A C atom (in C5H9N2, which has no bond to the surface; bonded to H, C and N; one of 2 alike) of reacted 1,3-dimethylimidazol-2-ylidene (turned into C5H9N2 (with H from the slab, with no bond to the surface)) on Ru(0001), with a full layer of H in fcc hollows (coverage 0.99 per nm²) was studied in RPBE ΔSCF on r2SCAN+rVV10 geometries (remark: its lab check passed, but had no case like this; other products may be lower; the hole is probably overscreened in this small cell; a charge-transfer final state, so the main line may lie higher), where its C 1s core-level binding energy (CLBE, Fermi-level reference, aligned to one measured peak) equals 286.36 eV.
gas-phase abstraction from SiHCl₃ by SiCl₃ to form SiHCl₂ and SiCl₄ was studied in transition-state theory with Eckart tunneling on ωB97M-V//ωB97X-D3(BJ), where its log10 of the high-pressure-limit rate constant (cm³ molecule⁻¹ s⁻¹) at 100 °C equals -24.4, its log10 of the high-pressure-limit rate constant (cm³ molecule⁻¹ s⁻¹) at 200 °C equals -22.2, its log10 of the high-pressure-limit rate constant (cm³ molecule⁻¹ s⁻¹) at 300 °C equals -20.8 and its log10 of the high-pressure-limit rate constant (cm³ molecule⁻¹ s⁻¹) at 400 °C equals -19.7.
Within r2SCAN ΔSCF, an O atom (neighbours Ga at 1.80 Å (which has 4 O), Ga at 1.83 Å (4 O), In at 2.22 Å (4 O); 3.0 Å from the defect) at an O vacancy (charge 0; the missing O was bonded to 1 In and 3 Ga; nearest metals In at 1.8 Å, Ga at 1.9 Å, Ga at 2.3 Å, Ga at 2.3 Å and Ga at 3.2 Å) in amorphous In-Ga-O with In:Ga = 1:2 (remark: not checked against measurements; a learned potential made the glass) is found to have an O 1s binding energy relative to the average for oxygen in the defect-free film of 0.00 eV.
One O atom captured by the Ti monovacancy in NTi₂ (space group P4₂/mnm) (O coordinated by 5 Ti and 2 N, vacancy formation energy included, O referenced to O₂ gas and removed Ti to elemental Ti) was studied in r2SCAN+rVV10 on rescaled r2SCAN geometries (remark: not checked against measurements), where its solution energy without ZPE correction equals -0.90 eV and its solution energy with zero-point vibrational energy (ZPVE) evaluated at the r2SCAN level equals -0.87 eV.
Within RPBE//r2SCAN+rVV10, the reaction Hf* + 4 F* → Hf vacancy + HfF4(g) at a top Hf atom (originally bonded to 6 F) on HfF₄ in amorphous form (periodic surface cell, 1.39 nm² in area) (remark: not checked against measurements; one site of one small amorphous model) is found to have an E_des(etch product) of 0.71 eV.
gaseous IrH2Cl2 (name: dichlorodihydridoiridium) was studied in ωB97X-D3(BJ), where its Hirshfeld charge q(Ir) equals 0.28 e, its Hirshfeld charge q(H) per atom equals 0.04 e, its Hirshfeld charge q(Cl) per atom equals -0.18 e, its Hirshfeld spin population on the Ir atom equals 0.69, its spin population (Hirshfeld) of each hydrogen atom equals -0.01 and its spin population (Hirshfeld) of each chlorine atom equals 0.16.
N on O's site in amorphous In-Ga oxide (In:Ga = 3:1) (at an O site originally bonded to Ga at 1.93 Å, In at 2.14 Å, In at 2.16 Å, In at 2.27 Å) was studied in HSE06 (relaxed in HSE06) (remark: a learned potential made the glass; not checked against measurements, and a related check on crystals missed; one site in one model), where its E_CBM - E(+/0) equals 0.21 eV, its E_CBM - E(0/-) equals 1.08 eV, its E(+/-) - E_VBM equals 1.68 eV, its E(+/0) - E_VBM equals 2.12 eV and its E(0/-) - E_VBM equals 1.24 eV.
Within PBE0-D3(BJ)//ωB97X-D3(BJ), the EI fragmentation pathway NbF + e⁻ → Nb⁺ + F + 2e⁻ (gas phase) (remark: not checked against measurements; an atom's spin-orbit lowering may be too small) is found to have a 0 K thermochemical threshold energy of 12.57 eV.